Simulation summary

## lithium strontium magnesium fluoride (Li2SrMgF6) [#146]
HSE06 results
average volume per atom: 11.5 A^3/atom

## GaSe3S3Cl3 [#2]
r2SCAN+D4 results
E_form: -0.52 eV atom⁻¹

## CaSn2F6 [P-1]
PBE results
crystal density: 3.95 g/cc
ΔE vs. competing phases: 3 meV per atom
cohesive energy: 4.50 eV atom⁻¹

## magnesium beryllium oxide (MgBeO2) [#122]
PBE0 results
average volume per atom: 9.0 A^3/atom